Simulation summary

With r²SCAN+rVV10, we obtain for Sr5In2As6 in #55 an average Sr Bader charge of 1.42 e, an average In Bader charge of 0.57 e and an average As Bader charge of -1.37 e. With DFT-r2SCAN, we obtain for Sr12Au6N in #148 a NN Sr–N separation of 2.66 Å and a NN Sr–Au separation of 3.03 Å. With DFT-r2SCAN, we obtain for Cu4Zn2Ge in #65 a width of the photon-energy range with hyperbolic dispersion of 0.00 eV and a ⟨ε_2^inter⟩ (800–2500 nm) of 45. Calculations on Ca2Cu4Sn3Ge in P-4m2 with DFT-r2SCAN yield a real permittivity ε′ at 633 nm of -7.7 and an imaginary permittivity ε″ at 633 nm of 7.7. With DFT-r2SCAN, we obtain for Ca2Pt3Au4 in #69 a reflectance at 450 nm of 56 %, a reflectance at 550 nm of 58 %, a reflectance at 633 nm of 59 % and a reflectance at 650 nm of 61 %. Calculations on GdBrF2 in R-3m with r²SCAN+rVV10 yield an electric field gradient V_zz at Gd of 6.00 ×10²¹ V/m², a Gd-site field-gradient asymmetry parameter of 0.00, a size of the Gd NMR quadrupolar coupling C_Q of 184 MHz, a highest ν_NQR(Gd) of 92.2 MHz, an electric field gradient V_zz at Br of -1.70 ×10²¹ V/m² and a Br-site field-gradient asymmetry parameter of 0.00. With r²SCAN+rVV10, we obtain for C9H5AsS2 in #14 an average volume of carbon atoms by Bader partitioning of 11.4 Å³, an average volume of hydrogen atoms by Bader partitioning of 6.2 Å³, an average volume of arsenic atoms by Bader partitioning of 26.9 Å³ and an average volume of sulfur atoms by Bader partitioning of 25.9 Å³. With r²SCAN+rVV10, we obtain for SrZrAs2 in R-3m an average Sr Bader charge of 1.38 e, an average Zr Bader charge of 1.84 e and an average As Bader charge of -1.61 e. Calculations on BaSr2V2O8 in #166 with r²SCAN with spin–orbit coupling yield an energy separation of the spin-split valence bands of 0.00 meV, an α (VB spin splitting) of 0.00 eV Å, a conduction-electron spin splitting of 0.00 meV and a spin-splitting parameter α of the conduction band of 0.00 eV Å. Calculations on Na4Ba2SrAs4 in Immm with r²SCAN+rVV10 yield a barium 5p occupation number per atom of 6.0, an occupied Ba 5p band centre relative to the VBM of -13.66 eV, an arsenic 4s occupation number per atom of 1.8, an occupied As 4s band centre relative to the VBM of -9.51 eV, an arsenic 4p occupation number per atom of 4.7 and an occupied As 4p band centre relative to the VBM of -1.50 eV. With DFT-r2SCAN, we obtain for La5Cu19P12 in P-62m a NN Cu–P separation of 2.24 Å and a NN La–P separation of 2.99 Å. Calculations on ScWSi in #62 with DFT-r2SCAN yield a 3d-projected local density of states at the Fermi level per eV per scandium atom of 0.51, a 5d-projected local density of states at the Fermi level per eV per tungsten atom of 0.54 and a 3p-projected local density of states at the Fermi level per eV per silicon atom of 0.085. With DFT-r2SCAN, we obtain for PdGa4Al in #140 a shear modulus of 50.6 GPa, a Young modulus of 129 GPa, a Poisson's ratio σ of 0.27, a density of 6.77 g/cm3, a bulk modulus of 92.2 GPa and an elastic anisotropy index Aᵁ of 0.27. Calculations on CuScOTe in #129 with DFT-r2SCAN yield a tellurium 5s occupation number per atom of 1.8, an occupied Te 5s band centre relative to the VBM of -12.10 eV, a tellurium 5p occupation number per atom of 4.8 and an occupied Te 5p band centre relative to the VBM of -3.58 eV. Calculations on Mg4Se3S in #160 with r²SCAN with spin–orbit coupling yield an energy separation of the spin-split valence bands of 0.00 meV and a conduction-electron spin splitting of 0.00 meV. With DFT-r2SCAN, we obtain for Mg8Zn2Al in #71 a shear modulus of 26.0 GPa, a Young modulus of 65.8 GPa, a Poisson's ratio σ of 0.27, a density of 2.62 g/cm3, a bulk modulus of 46.7 GPa and an elastic anisotropy index Aᵁ of 0.92.